BaCaMgSbP (Cmc21), conduction electrons by r²SCAN+SOC (remark: The undoped crystal's own electrons and holes change the coefficient by 10 μV/K or more up to 10¹⁸ per cm³ at 900 K, and the second set's often at heavier doping and lower temperature too. Those values hang on the gap, and on giving electrons and holes the same relaxation time. r2SCAN usually makes a gap too narrow. HSE06 gives these bands a gap of 1.19 eV) → thermopower at 300 K for a doping level of 1e+18 cm⁻³ -405 μV K⁻¹, thermopower at 300 K for a doping level of 1e+19 cm⁻³ -214 μV K⁻¹, thermopower at 300 K for a doping level of 1e+20 cm⁻³ -71 μV K⁻¹, thermopower at 300 K for a doping level of 1e+21 cm⁻³ -19 μV K⁻¹
MgSc2S4 (Fd-3m), holes by r²SCAN+SOC → highest power factor normalised by the relaxation time at 300 K with a Seebeck coefficient of magnitude no less than 100 microvolts per K 12 ×10¹⁰ W/(m K² s)
benitoite-type BaTiGe3O9 by r²SCAN (remark: without LO-TO splitting) → highest optical phonon frequency at Γ 934 1/cm
LaYO2Te (I4mm), holes by r²SCAN+SOC → thermopower at 300 K for a doping level of 1e+18 cm⁻³ 638 μV K⁻¹, thermopower at 300 K for a doping level of 1e+19 cm⁻³ 442 μV K⁻¹, thermopower at 300 K for a doping level of 1e+20 cm⁻³ 257 μV K⁻¹, thermopower at 300 K for a doping level of 1e+21 cm⁻³ 93 μV K⁻¹
PdAuTeO6 (C2/c) by r²SCAN → vibrational Helmholtz energy A_vib at 50 K 68 meV per atom, vibrational Helmholtz energy A_vib at 100 K 66 meV per atom, vibrational Helmholtz energy A_vib at 200 K 57 meV per atom, vibrational Helmholtz energy A_vib at 298 K 41 meV per atom, vibrational Helmholtz energy A_vib at 600 K -45 meV per atom, vibrational Helmholtz energy A_vib at 1000 K -214 meV per atom
zinc selenide (ZnSe) (R3m), conduction electrons by HSE06+SOC → thermopower at 900 K for a doping level of 1e+18 cm⁻³ -386 μV K⁻¹, thermopower at 900 K for a doping level of 1e+19 cm⁻³ -198 μV K⁻¹, thermopower at 900 K for a doping level of 1e+20 cm⁻³ -67 μV K⁻¹
tantalum cobalt silicide (TaCoSi) (Pnma), holes by r²SCAN+SOC (remark: The undoped crystal's own electrons and holes change the coefficient by 10 μV/K or more up to 10²¹ per cm³ at 300 K, up to 10²¹ at 600 K and up to 10²¹ at 900 K, and the second set's often at heavier doping and lower temperature too. Those values, of which some even have their sign reversed, hang on the overlap, and on giving electrons and holes the same relaxation time. HSE06 gives these bands no gap) → thermopower at 900 K for a doping level of 1e+18 cm⁻³ -8 μV K⁻¹, thermopower at 900 K for a doping level of 1e+19 cm⁻³ -8 μV K⁻¹, thermopower at 900 K for a doping level of 1e+20 cm⁻³ -7 μV K⁻¹, thermopower at 900 K for a doping level of 1e+21 cm⁻³ 7 μV K⁻¹
Rb2LiVCl6 (C2/m) by r²SCAN+U → Rb root mean square displacement (1D RMSD) at 0 K 0.061 Å, Li root mean square displacement (1D RMSD) at 0 K 0.106 Å, V root mean square displacement (1D RMSD) at 0 K 0.047 Å, Cl root mean square displacement (1D RMSD) at 0 K 0.066 Å
magnesium beryllium sulfide (MgBeS2) (Cm), conduction electrons by r²SCAN+SOC → thermopower at 600 K for a doping level of 1e+18 cm⁻³ -589 μV K⁻¹, thermopower at 600 K for a doping level of 1e+19 cm⁻³ -391 μV K⁻¹, thermopower at 600 K for a doping level of 1e+20 cm⁻³ -202 μV K⁻¹, thermopower at 600 K for a doping level of 1e+21 cm⁻³ -59 μV K⁻¹
CsPO2N2H4 (P43212) by r²SCAN (remark: signs depend on the cell's orientation) → piezoelectric constant d14 -2.7 pC/N
Nd2AlO3N (I4mm), 300 K by r²SCAN → κ_lat 8.7 W m-1 K-1, isotope-pure lattice thermal conductivity (LTC) 8.8 W m-1 K-1, lattice thermal conductivity at a grain size of 100 nm 5.8 W m-1 K-1, phonon thermal diffusivity 3.3 mm²/s, isochoric heat capacity Cv 2.61 MJ/(m³ K), anharmonic phonon line width in % of frequency (heat-capacity-weighted average) 2.3
strontium vanadium nitride (Sr2VN3) (Cmce), holes by HSE06+SOC → thermopower at 600 K for a doping level of 1e+18 cm⁻³ 670 μV K⁻¹, thermopower at 600 K for a doping level of 1e+19 cm⁻³ 472 μV K⁻¹, thermopower at 600 K for a doping level of 1e+20 cm⁻³ 275 μV K⁻¹, thermopower at 600 K for a doping level of 1e+21 cm⁻³ 94 μV K⁻¹